DFT results

NpAc2Cs3Te6 (No. 12) was studied in r²SCAN+rVV10, where its Np-site μ_spin magnitude (incl. SOC) equals 3.73 μB and its net μ_spin (SOC) equals 3.88 μB per formula unit.
Within r²SCAN+rVV10, C22H34Al2N2 (No. 2) is found to have a conduction-band density-of-states effective mass of 8.8 mₑ, a conduction-band effective DOS at 300 K of 6.5e+20 cm^-3, an E_CB2 − E_CB1 of 0.15 eV, a hole effective mass of 17 mₑ, an effective hole mass for density of states calculations of 12 mₑ and an effective DOS Nv (T = 300 K) of 1e+21 cm^-3.
Within r²SCAN, In6AgLa (No. 123) is found to have an interband contribution to ε2 at 3 eV of 16 and an interband contribution to ε2 at 5 eV of 3.8.
Within r²SCAN, ScCuLa2Se5 (No. 36) is found to have an electron mass parallel to the a-axis of 0.78 mₑ, an electron effective mass me* along the c direction of 1.1 mₑ and an electron m* (∥ b) of 9.5 mₑ.